Computed values

Crystal & Symmetry & Theory & Magnetic anisotropy energy density [MJ/m³] & Anisotropy energy E_ani [meV per magnetic atom] \\
\hline
La2MnRu2 intermetallic & Immm, #71 & r2SCAN + spin-orbit coupling & 0.68 & 0.46 \\